Relaxed structures from a DFT study of Co on Al's site at the threading edge (a-type) dislocation in AlN (P63mc)

They can include metastable forms and reference structures, such as a clean host or a free molecule. Learned potentials proposed many of the starting structures, and made any amorphous part.

The defect in the dipole's cell (Al339CoN340, charge +2, net moment 4 μB), relaxed in r2SCAN:
680
Lattice="26.4386 0 -0.0002 1.6211 26.9622 -0.0001 0 0 9.9566" pbc="T T T"
Al 26.297 19.264 0.004
Al 23.787 21.799 0.019
N 23.681 18.962 1.7
N 9.004 9.061 1.833
N 22.263 16.273 1.84
N 18.88 0.226 1.902
N 22.15 0.171 1.902
N 25.431 0.227 1.902
N 2.319 0.381 1.901
N 15.575 0.383 1.901
N 5.654 0.558 1.901
N 8.96 0.648 1.903
N 12.257 0.566 1.902
N 20.542 2.839 1.896
N 23.779 2.831 1.896
N 0.605 2.907 1.898
N 17.292 2.929 1.898
N 3.919 3.065 1.901
N 13.996 3.094 1.901
N 7.284 3.276 1.905
N 10.641 3.297 1.905
N 18.989 5.54 1.892
N 22.173 5.486 1.89
N 25.363 5.509 1.892
N 2.147 5.615 1.899
N 15.779 5.667 1.899
N 5.439 5.822 1.909
N 12.494 5.879 1.909
N 9.01 6.259 1.931
N 20.66 8.202 1.88
N 23.729 8.176 1.88
N 26.792 8.249 1.881
N 17.616 8.318 1.882
N 3.364 8.424 1.881
N 14.63 8.502 1.879
N 6.248 8.71 1.861
N 11.768 8.777 1.855
N 22.211 10.885 1.87
N 25.201 10.913 1.871
N 19.235 10.993 1.873
N 1.718 11.079 1.875
N 16.297 11.186 1.876
N 4.621 11.338 1.874
N 13.394 11.412 1.871
N 7.507 11.611 1.863
N 10.497 11.637 1.861
N 23.7 13.574 1.859
N 20.762 13.653 1.861
N 26.628 13.724 1.866
N 17.853 13.875 1.874
N 3.086 13.992 1.876
N 14.936 14.082 1.875
N 6.009 14.224 1.872
N 9.003 14.316 1.87
N 12.002 14.265 1.871
N 25.127 16.331 1.851
N 1.549 16.648 1.878
N 19.405 16.553 1.872
N 16.484 16.76 1.877
N 4.486 16.864 1.877
N 13.526 16.919 1.876
N 7.487 16.981 1.876
N 10.515 16.997 1.876
N 21.055 19.228 1.874
N 26.34 19.291 1.881
N 18.145 19.42 1.874
N 2.851 19.49 1.878
N 5.896 19.617 1.882
N 15.138 19.564 1.881
N 8.984 19.674 1.882
N 12.075 19.654 1.882
N 23.774 21.76 1.937
N 20.289 21.937 1.903
N 27.245 21.99 1.906
N 16.983 22.132 1.897
N 4.112 22.176 1.897
N 7.349 22.289 1.892
N 10.556 22.319 1.891
N 13.756 22.265 1.892
N 22.109 24.478 1.911
N 25.426 24.492 1.911
N 18.778 24.64 1.903
N 2.338 24.669 1.903
N 5.661 24.842 1.899
N 15.469 24.826 1.899
N 8.942 24.944 1.897
N 12.198 24.94 1.897
Al 22.281 18 2.45
Al 18.903 2.034 2.476
Al 22.157 1.981 2.476
Al 25.42 2.033 2.477
Al 2.286 2.176 2.479
Al 15.617 2.183 2.477
Al 5.625 2.356 2.48
Al 12.293 2.371 2.478
Al 8.966 2.458 2.48
Al 20.57 4.638 2.476
Al 23.771 4.628 2.477
Al 0.552 4.701 2.479
Al 17.361 4.726 2.478
Al 3.818 4.849 2.485
Al 14.107 4.884 2.482
Al 7.153 5.048 2.514
Al 10.751 5.086 2.499
Al 19.102 7.336 2.478
Al 22.187 7.28 2.476
Al 25.283 7.303 2.478
Al 1.919 7.406 2.482
Al 16.054 7.46 2.479
Al 4.927 7.588 2.483
Al 13.074 7.642 2.478
Al 7.772 7.882 2.477
Al 10.269 7.919 2.476
Al 20.693 9.992 2.475
Al 23.713 9.963 2.474
Al 26.726 10.04 2.477
Al 17.707 10.116 2.476
Al 3.251 10.223 2.478
Al 14.768 10.307 2.476
Al 6.154 10.499 2.477
Al 11.872 10.558 2.476
Al 9.01 10.768 2.481
Al 22.21 12.658 2.471
Al 25.203 12.687 2.473
Al 19.246 12.779 2.472
Al 1.714 12.868 2.474
Al 16.328 12.989 2.473
Al 4.619 13.133 2.476
Al 13.414 13.205 2.474
Al 7.528 13.37 2.479
Al 10.492 13.394 2.478
Al 23.709 15.321 2.472
Al 20.754 15.417 2.468
Al 26.649 15.493 2.473
Al 17.873 15.672 2.473
Al 3.089 15.787 2.477
Al 14.954 15.878 2.474
Al 6.019 16.003 2.478
Al 12.001 16.043 2.476
Al 9.006 16.09 2.477
Al 25.111 18.067 2.461
Al 19.512 18.344 2.474
Al 1.461 18.44 2.482
Al 16.587 18.556 2.473
Al 4.416 18.65 2.476
Al 13.579 18.706 2.474
Al 7.457 18.764 2.475
Al 10.525 18.781 2.474
Al 21.87 20.925 2.456
Al 25.655 21.01 2.464
Al 18.545 21.183 2.467
Al 2.536 21.257 2.471
Al 15.322 21.346 2.471
Al 5.768 21.399 2.473
Al 12.139 21.44 2.472
Al 8.962 21.459 2.473
Al 23.767 23.61 2.475
Al 20.398 23.739 2.474
Al 27.147 23.786 2.476
Al 17.075 23.924 2.474
Al 4.042 23.964 2.476
Al 7.324 24.078 2.475
Al 10.568 24.11 2.475
Al 13.806 24.056 2.474
Al 22.127 26.306 2.476
Al 25.417 26.317 2.476
Al 18.817 26.446 2.476
Al 2.306 26.468 2.477
Al 5.639 26.636 2.476
Al 15.503 26.625 2.475
Al 8.942 26.743 2.476
Al 12.214 26.74 2.476
N 7.756 7.812 4.344
N 10.283 7.843 4.34
N 9.013 10.734 4.337
N 23.714 15.31 4.342
N 20.743 15.395 4.345
N 22.279 17.967 4.295
N 25.096 18.059 4.312
N 22.158 2 4.387
N 18.9 2.055 4.387
N 25.425 2.058 4.387
N 2.293 2.21 4.389
N 15.612 2.21 4.389
N 5.638 2.396 4.395
N 12.284 2.404 4.394
N 8.966 2.489 4.396
N 23.772 4.644 4.38
N 0.554 4.722 4.383
N 17.361 4.742 4.383
N 20.57 4.651 4.38
N 3.827 4.88 4.391
N 14.104 4.908 4.39
N 7.208 5.108 4.402
N 10.725 5.128 4.399
N 19.104 7.334 4.37
N 22.188 7.283 4.37
N 25.282 7.306 4.37
N 1.917 7.403 4.37
N 16.059 7.45 4.369
N 4.921 7.569 4.365
N 13.084 7.617 4.362
N 20.69 9.983 4.362
N 23.716 9.958 4.362
N 26.734 10.029 4.364
N 17.699 10.098 4.364
N 3.264 10.202 4.366
N 14.759 10.281 4.366
N 6.165 10.469 4.36
N 11.866 10.527 4.356
N 22.208 12.649 4.354
N 25.214 12.676 4.356
N 1.732 12.849 4.362
N 19.232 12.759 4.358
N 16.313 12.963 4.364
N 4.636 13.108 4.364
N 13.4 13.18 4.362
N 7.539 13.346 4.355
N 10.486 13.371 4.354
N 26.659 15.479 4.353
N 17.863 15.647 4.362
N 3.101 15.766 4.365
N 14.945 15.858 4.366
N 6.028 15.986 4.364
N 11.994 16.027 4.363
N 9.007 16.078 4.362
N 19.513 18.314 4.355
N 1.45 18.421 4.367
N 16.592 18.541 4.37
N 4.411 18.642 4.372
N 13.581 18.699 4.371
N 7.455 18.761 4.371
N 10.524 18.778 4.371
N 21.938 20.883 4.413
N 25.615 20.997 4.41
N 18.577 21.183 4.397
N 2.514 21.265 4.395
N 5.759 21.411 4.385
N 12.143 21.449 4.38
N 15.335 21.353 4.386
N 8.96 21.47 4.38
N 23.773 23.631 4.399
N 20.407 23.748 4.396
N 27.144 23.806 4.395
N 17.079 23.943 4.39
N 4.04 23.99 4.39
N 7.324 24.102 4.386
N 10.569 24.131 4.384
N 13.807 24.076 4.386
N 22.126 26.324 4.394
N 25.422 26.341 4.393
N 2.311 26.499 4.391
N 18.815 26.469 4.391
N 5.645 26.67 4.39
N 15.499 26.653 4.39
N 8.945 26.772 4.39
N 12.213 26.767 4.389
Al 5.424 5.823 4.949
Al 12.517 5.873 4.944
Al 9.004 6.265 4.872
Al 22.151 0.2 4.967
Al 18.876 0.254 4.966
Al 25.438 0.261 4.966
Al 2.324 0.414 4.966
Al 15.572 0.409 4.965
Al 5.658 0.583 4.964
Al 12.255 0.587 4.963
Al 8.96 0.664 4.963
Al 0.605 2.933 4.964
Al 17.294 2.95 4.963
Al 20.543 2.859 4.964
Al 23.78 2.853 4.964
Al 3.918 3.09 4.963
Al 13.998 3.113 4.962
Al 7.288 3.298 4.959
Al 10.642 3.313 4.957
Al 18.996 5.548 4.96
Al 22.174 5.496 4.961
Al 25.358 5.521 4.961
Al 2.135 5.626 4.96
Al 15.796 5.672 4.957
Al 20.66 8.198 4.962
Al 23.728 8.175 4.962
Al 26.788 8.245 4.964
Al 17.621 8.308 4.962
Al 3.357 8.414 4.966
Al 14.64 8.489 4.964
Al 6.248 8.697 4.963
Al 11.77 8.761 4.961
Al 9.008 9.024 4.966
Al 22.208 10.873 4.962
Al 25.206 10.9 4.963
Al 19.227 10.974 4.962
Al 1.728 11.061 4.965
Al 16.29 11.165 4.962
Al 4.632 11.32 4.965
Al 13.388 11.394 4.964
Al 7.52 11.593 4.967
Al 10.492 11.619 4.966
Al 20.747 13.626 4.962
Al 23.703 13.553 4.962
Al 26.645 13.701 4.965
Al 17.836 13.847 4.961
Al 3.107 13.969 4.964
Al 14.922 14.061 4.963
Al 6.026 14.207 4.966
Al 11.992 14.25 4.965
Al 9.006 14.306 4.965
Al 22.248 16.233 4.954
Al 25.139 16.301 4.959
Al 19.387 16.519 4.961
Al 1.568 16.621 4.967
Al 16.473 16.739 4.965
Al 4.5 16.848 4.969
Al 13.518 16.906 4.967
Al 7.492 16.974 4.967
Al 10.514 16.991 4.966
Al 23.651 18.853 5.023
Al 21.048 19.169 4.959
Al 26.335 19.26 4.971
Al 18.151 19.398 4.976
Al 2.847 19.479 4.978
Al 5.896 19.618 4.971
Al 15.14 19.557 4.97
Al 8.985 19.677 4.968
Al 12.076 19.654 4.968
Al 23.808 21.834 4.998
Al 20.29 21.959 4.991
Al 27.254 22.022 4.984
Al 16.985 22.149 4.971
Al 4.114 22.199 4.972
Al 7.351 22.306 4.967
Al 10.557 22.332 4.966
Al 13.758 22.278 4.967
Al 22.107 24.514 4.972
Al 25.436 24.535 4.972
Al 2.346 24.704 4.97
Al 18.773 24.668 4.97
Al 15.465 24.848 4.966
Al 5.666 24.87 4.967
Al 8.944 24.964 4.965
Al 12.198 24.958 4.965
N 6.248 8.709 6.839
N 11.768 8.777 6.833
N 9.004 9.061 6.812
N 22.211 10.886 6.848
N 25.201 10.914 6.849
N 13.393 11.412 6.85
N 7.507 11.611 6.841
N 10.497 11.636 6.839
N 23.7 13.577 6.836
N 20.759 13.652 6.843
N 26.627 13.729 6.847
N 9.003 14.316 6.848
N 12.001 14.265 6.849
N 22.253 16.273 6.816
N 25.127 16.345 6.825
N 19.396 16.545 6.849
N 23.647 19.037 6.797
N 21.01 19.205 6.831
N 26.358 19.285 6.848
N 18.88 0.227 6.88
N 22.15 0.174 6.88
N 25.433 0.23 6.88
N 2.319 0.381 6.879
N 15.577 0.381 6.879
N 5.654 0.558 6.88
N 8.96 0.648 6.881
N 12.258 0.566 6.88
N 20.542 2.84 6.874
N 23.779 2.832 6.874
N 0.605 2.908 6.877
N 17.292 2.929 6.876
N 3.92 3.065 6.88
N 13.996 3.094 6.879
N 7.284 3.276 6.884
N 10.641 3.297 6.883
N 18.989 5.541 6.87
N 22.173 5.486 6.868
N 25.363 5.51 6.87
N 2.148 5.616 6.877
N 15.779 5.667 6.877
N 5.439 5.822 6.888
N 12.494 5.879 6.887
N 9.01 6.258 6.909
N 20.66 8.203 6.858
N 23.73 8.177 6.858
N 26.792 8.25 6.859
N 17.615 8.318 6.86
N 3.364 8.424 6.859
N 14.629 8.502 6.857
N 19.234 10.992 6.852
N 1.718 11.08 6.853
N 16.296 11.185 6.855
N 4.621 11.337 6.852
N 17.85 13.871 6.852
N 3.088 13.991 6.854
N 14.934 14.081 6.853
N 6.009 14.224 6.85
N 1.553 16.645 6.855
N 16.48 16.759 6.855
N 4.488 16.863 6.856
N 13.524 16.919 6.854
N 7.487 16.98 6.854
N 10.515 16.997 6.854
N 18.13 19.415 6.862
N 2.856 19.487 6.864
N 5.898 19.617 6.862
N 15.133 19.563 6.861
N 8.984 19.674 6.861
N 12.074 19.654 6.861
N 23.797 21.803 6.897
N 20.315 21.921 6.894
N 27.239 21.988 6.89
N 16.988 22.13 6.877
N 4.111 22.176 6.876
N 7.349 22.289 6.871
N 10.556 22.319 6.87
N 13.758 22.265 6.871
N 22.112 24.485 6.889
N 25.429 24.503 6.89
N 18.783 24.635 6.883
N 2.337 24.668 6.882
N 5.661 24.842 6.877
N 15.47 24.824 6.878
N 8.942 24.944 6.876
N 12.199 24.939 6.876
Al 22.211 12.66 7.448
Al 25.202 12.689 7.449
Al 23.708 15.331 7.439
Al 20.754 15.419 7.445
Al 26.641 15.504 7.448
Al 22.29 18.022 7.397
Al 25.064 18.108 7.405
Al 19.506 18.337 7.447
Al 21.964 20.845 7.383
Al 25.624 20.987 7.417
Al 18.562 21.176 7.44
Al 2.53 21.255 7.448
Al 15.325 21.345 7.448
Al 18.902 2.035 7.455
Al 22.157 1.982 7.455
Al 25.421 2.034 7.456
Al 2.286 2.176 7.457
Al 15.618 2.182 7.455
Al 5.625 2.356 7.458
Al 12.293 2.37 7.456
Al 8.966 2.458 7.458
Al 20.57 4.638 7.455
Al 23.771 4.629 7.455
Al 0.552 4.702 7.457
Al 17.361 4.726 7.456
Al 3.818 4.85 7.463
Al 14.107 4.884 7.46
Al 7.154 5.048 7.493
Al 10.751 5.086 7.478
Al 19.102 7.336 7.456
Al 22.187 7.28 7.454
Al 25.283 7.303 7.456
Al 1.919 7.406 7.46
Al 16.054 7.46 7.458
Al 4.927 7.588 7.462
Al 13.074 7.641 7.457
Al 7.772 7.883 7.458
Al 10.269 7.92 7.457
Al 20.693 9.992 7.453
Al 23.714 9.963 7.452
Al 26.726 10.041 7.455
Al 17.707 10.116 7.454
Al 3.251 10.223 7.457
Al 14.767 10.307 7.454
Al 6.154 10.498 7.455
Al 11.871 10.558 7.454
Al 9.01 10.768 7.46
Al 19.245 12.778 7.451
Al 1.713 12.87 7.452
Al 16.326 12.987 7.451
Al 4.619 13.132 7.454
Al 13.413 13.205 7.453
Al 7.528 13.369 7.457
Al 10.492 13.393 7.457
Al 17.869 15.669 7.451
Al 3.089 15.785 7.454
Al 14.952 15.877 7.452
Al 6.02 16.002 7.456
Al 12 16.043 7.454
Al 9.006 16.09 7.455
Al 1.453 18.437 7.452
Al 4.417 18.649 7.456
Al 16.581 18.553 7.453
Al 13.577 18.706 7.453
Al 7.457 18.763 7.454
Al 10.524 18.781 7.453
Al 5.767 21.398 7.451
Al 12.139 21.44 7.451
Al 8.961 21.459 7.451
Al 23.772 23.619 7.457
Al 20.411 23.725 7.451
Al 27.144 23.783 7.454
Al 17.079 23.921 7.452
Al 4.041 23.963 7.454
Al 7.324 24.078 7.453
Al 10.568 24.11 7.453
Al 13.807 24.056 7.453
Al 22.127 26.308 7.455
Al 25.419 26.321 7.456
Al 18.82 26.443 7.454
Al 2.306 26.468 7.455
Al 5.638 26.636 7.455
Al 15.504 26.624 7.454
Al 8.942 26.743 7.454
Al 12.215 26.74 7.454
N 19.104 7.334 9.348
N 22.187 7.282 9.348
N 25.282 7.305 9.348
N 1.916 7.402 9.348
N 16.06 7.451 9.347
N 4.919 7.569 9.343
N 13.086 7.617 9.34
N 7.754 7.813 9.323
N 10.285 7.844 9.32
N 20.689 9.982 9.34
N 23.716 9.957 9.34
N 26.735 10.028 9.342
N 17.7 10.099 9.343
N 3.263 10.202 9.344
N 14.759 10.282 9.344
N 6.164 10.469 9.338
N 11.866 10.527 9.335
N 9.013 10.733 9.316
N 22.208 12.644 9.332
N 25.215 12.671 9.333
N 19.235 12.763 9.337
N 1.731 12.851 9.34
N 16.315 12.965 9.343
N 4.636 13.108 9.342
N 13.401 13.18 9.341
N 7.539 13.347 9.333
N 10.486 13.371 9.332
N 23.715 15.291 9.314
N 20.759 15.406 9.326
N 26.648 15.485 9.332
N 17.872 15.65 9.342
N 3.094 15.767 9.345
N 14.949 15.858 9.344
N 6.025 15.987 9.342
N 11.995 16.027 9.341
N 9.006 16.078 9.341
N 22.335 17.966 9.274
N 25.049 18.038 9.291
N 19.566 18.314 9.341
N 1.408 18.415 9.347
N 10.525 18.778 9.349
N 22.158 1.999 9.365
N 18.9 2.054 9.366
N 25.425 2.057 9.366
N 2.292 2.209 9.368
N 15.612 2.21 9.367
N 5.638 2.395 9.373
N 12.284 2.403 9.372
N 8.966 2.489 9.374
N 23.772 4.643 9.358
N 0.554 4.721 9.361
N 17.361 4.742 9.361
N 20.57 4.651 9.358
N 3.826 4.879 9.369
N 14.104 4.908 9.368
N 7.207 5.108 9.38
N 10.726 5.128 9.378
N 16.611 18.539 9.351
N 4.397 18.64 9.352
N 13.587 18.699 9.35
N 7.451 18.76 9.35
N 21.964 20.864 9.378
N 25.596 20.979 9.383
N 18.581 21.181 9.371
N 2.509 21.261 9.372
N 5.757 21.409 9.362
N 12.143 21.448 9.359
N 15.338 21.352 9.363
N 8.959 21.469 9.358
N 23.77 23.615 9.389
N 20.41 23.745 9.373
N 27.141 23.801 9.374
N 17.08 23.942 9.368
N 4.039 23.987 9.368
N 7.324 24.101 9.364
N 10.569 24.13 9.363
N 13.808 24.075 9.364
N 22.127 26.321 9.373
N 25.42 26.336 9.373
N 2.309 26.497 9.369
N 18.816 26.468 9.369
N 5.644 26.669 9.369
N 15.499 26.652 9.368
N 8.945 26.771 9.368
N 12.213 26.766 9.368
Al 9.005 6.267 9.849
Al 22.151 0.198 9.945
Al 18.876 0.253 9.944
Al 25.437 0.259 9.944
Al 2.324 0.413 9.944
Al 15.572 0.409 9.943
Al 5.658 0.583 9.942
Al 12.255 0.587 9.941
Al 8.96 0.663 9.941
Al 0.604 2.932 9.942
Al 17.294 2.949 9.941
Al 20.543 2.859 9.942
Al 23.78 2.853 9.942
Al 3.918 3.089 9.942
Al 13.999 3.113 9.94
Al 7.288 3.298 9.937
Al 10.642 3.313 9.935
Al 18.996 5.548 9.938
Al 22.174 5.496 9.939
Al 25.358 5.521 9.939
Al 2.135 5.626 9.938
Al 15.796 5.672 9.936
Al 5.424 5.823 9.926
Al 12.518 5.874 9.921
Al 20.66 8.198 9.94
Al 23.728 8.174 9.94
Al 26.788 8.244 9.942
Al 17.622 8.309 9.94
Al 3.356 8.414 9.944
Al 14.641 8.489 9.942
Al 6.247 8.696 9.941
Al 11.771 8.76 9.939
Al 9.008 9.023 9.942
Al 22.207 10.87 9.94
Al 25.207 10.897 9.941
Al 19.228 10.976 9.94
Al 1.727 11.062 9.942
Al 16.29 11.165 9.941
Al 4.632 11.32 9.943
Al 13.388 11.394 9.942
Al 7.52 11.593 9.945
Al 10.492 11.619 9.944
Al 23.704 13.541 9.94
Al 20.752 13.629 9.938
Al 26.642 13.701 9.94
Al 17.838 13.849 9.94
Al 3.106 13.969 9.943
Al 14.923 14.061 9.942
Al 6.026 14.207 9.944
Al 11.992 14.25 9.943
Al 9.006 14.306 9.943
Al 22.277 16.228 9.938
Al 25.117 16.287 9.944
Al 19.4 16.518 9.942
Al 1.558 16.617 9.947
Al 16.479 16.737 9.945
Al 4.496 16.847 9.947
Al 13.52 16.905 9.945
Al 7.491 16.973 9.946
Al 10.514 16.991 9.945
Co 23.669 19.073 9.911
Al 18.175 19.397 9.947
Al 2.827 19.476 9.95
Al 5.889 19.616 9.948
Al 15.15 19.555 9.947
Al 8.983 19.676 9.946
Al 12.078 19.653 9.946
Al 20.285 21.956 9.946
Al 16.986 22.146 9.946
Al 4.112 22.196 9.949
Al 7.35 22.304 9.945
Al 10.557 22.332 9.944
Al 13.759 22.276 9.944
Al 22.108 24.509 9.949
Al 25.432 24.527 9.95
Al 2.345 24.702 9.947
Al 18.773 24.667 9.945
Al 15.466 24.847 9.944
Al 5.666 24.868 9.945
Al 8.944 24.964 9.944
Al 12.198 24.957 9.943
Al 21.103 19.186 9.951
Al 27.252 22.017 9.953
